Simulation summary

| Crystal | Symmetry | System | Functional | Remark | Result |
|---|---|---|---|---|---|
| an extra Mn atom in amorphous Al2O3 | - | charge 0, mean over cells' lowest sites | r2SCAN | not checked against measurements; a learned potential made the glass; an electronic state is unsure | solution energy relative to bulk Mn 2.46 eV; E_sol (ref. free Mn atom) -0.76 eV |
| amorphous Si3N4 with one added Au atom | - | charge +1, Fermi level at mid-gap, mean over cells' lowest sites | r2SCAN+rVV10 on r2SCAN geometries | not checked against measurements; a learned potential made the glass; the guest binds to a flaw of the glass in some cells; the glass settled further in some cells | solution energy relative to bulk Au 2.19 eV; E_sol (ref. free Au atom) -1.62 eV |
| columbium carbide | Fm-3m | interstitial Cl atom, most stable site, Cl taken from Cl2 gas | r2SCAN+rVV10 on rescaled r2SCAN geometries | not checked against measurements; the defect's cell may have distorted, which slightly raises its energy; the small cell strains the interstitial, raising its energy | solution energy without ZPE correction 6.53 eV; E_sol incl. r2SCAN ZPE 6.57 eV |
| RuSi | Pm-3m | Pt on Ru's site | optB86b-vdW on r2SCAN geometries | not checked against measurements; may not be converged with the cell's size | solution energy of Pt relative to bulk Pt and bulk Ru 1.24 eV |
| an extra Co atom in phosphosilicate glass with one P to eight Si | - | charge +3, Fermi level at mid-gap, mean over cells' lowest sites | r2SCAN | not checked against measurements; the glass is a bond-switching model; charge or spin leaves the guest in some cells; an electronic state is unsure | solution energy relative to bulk Co 7.37 eV; E_sol (ref. free Co atom) 2.74 eV |
| tantalum diboride | P6/mmm | Ti incorporated on the Ta sublattice | PBEsol on r2SCAN geometries | not checked against measurements | solution energy of Ti relative to bulk Ti and bulk Ta -1.59 eV |
| wolfram | Im-3m | Bi on a lattice site | RPBE on r2SCAN geometries | not checked against measurements | solution energy of Bi relative to bulk Bi 3.88 eV |
| RhAl | Pm-3m | K on Al's site | r2SCAN | not checked against measurements | solution energy of K relative to bulk K and bulk Al 5.70 eV |
| tungsten monocarbide | P-6m2 | interstitial Cl atom, most stable site, Cl taken from HCl with release of H2 | PBEsol on rescaled r2SCAN geometries | not checked against measurements; the small cell strains the interstitial, raising its energy | solution energy without ZPE correction 9.12 eV; E_sol incl. r2SCAN ZPE 9.14 eV |
| glassy HfAl2O5 | - | one Ne atom, at one cell's lowest site, centred 2.23 Å from the nearest atom of the undisturbed glass, closest contact Ne to O 2.37 Å | rev-vdW-DF2 on r2SCAN+rVV10 geometries | not checked against measurements; a learned potential made the glass | solution energy E_sol (gas-phase reference, negative = bound) 0.94 eV |
| tungsten hemicarbide | P-31m | Cl bound to the C vacancy, the lowest of the inequivalent C sites, Cl next to 6 W and 7 C, including the vacancy's formation, Cl taken from Cl2 gas, removed C referred to the pure element | RPBE on rescaled r2SCAN geometries | not checked against measurements | solution energy without ZPE correction 5.00 eV; E_sol incl. r2SCAN ZPE 5.04 eV |
| molybdenum monocarbide | P-6m2 | Ir incorporated on the Mo sublattice, rich limits set by the pure elements or spontaneous vacancies, ignoring other compounds | r2SCAN | not checked against measurements | dissolution energy of Ir from bulk Ir (Mo-rich) 1.54 eV; dissolution energy of Ir from bulk Ir (C-rich) 1.11 eV |
| tantalum(III) nitride | P-62m | interstitial Cr atom | PBEsol on r2SCAN geometries | not checked against measurements; may not be converged with the cell's size | solution energy of Cr relative to bulk Cr 7.49 eV |
| intermetallic Mo3Al | Pm-3n | Mn incorporated on the Mo sublattice, rich limits set by the pure elements or spontaneous vacancies, ignoring other compounds | RPBE on r2SCAN geometries | not checked against measurements | dissolution energy of Mn from bulk Mn (Mo-rich) 0.56 eV; dissolution energy of Mn from bulk Mn (Al-rich) 0.25 eV |
| gold dialuminide | Fm-3m | Os incorporated on the Al sublattice, rich limits set by the pure elements or spontaneous vacancies, ignoring other compounds | RPBE on r2SCAN geometries | not checked against measurements | dissolution energy of Os from bulk Os (Au-rich) 2.25 eV; dissolution energy of Os from bulk Os (Al-rich) 2.88 eV |
| dinickel silicide | Pnma | Re incorporated on the Si sublattice | RPBE on r2SCAN geometries | not checked against measurements | solution energy of Re relative to bulk Re and bulk Si 3.18 eV |